Simulation summary

[PBEsol+D3(BJ)] orthorhombic BeCd2HgTe4 (Pmm2), V_Te^{×} center (next to 1 Be), supercell size: 32 atoms: theoretical widest gap near the Fermi level = 0.928 eV, theoretical gap between filled and empty levels = 0.928 eV
[HSE06 hybrid DFT] In5Ga3P4As4 (P3m1), Al substituting for In (site 3 of 5), 1 in 15: theoretical widest gap near the Fermi level = 0.934 eV, theoretical gap between filled and empty levels = 0.934 eV
[r2SCAN meta-GGA] La2Se3 (P21/m), neutral Se vacancy (4-fold site), 30-atom cell: theoretical widest gap near the Fermi level = 1.081 eV, theoretical gap between filled and empty levels = 0.000 eV [observed: undoped La2Se3 (I-43d): band gap 2.3 eV]
[rev-vdW-DF2] AuAsS4 (P-1), P substituting for S (site 1 of 4), 1 in 24: theoretical widest gap near the Fermi level = 0.328 eV, theoretical gap between filled and empty levels = 0.000 eV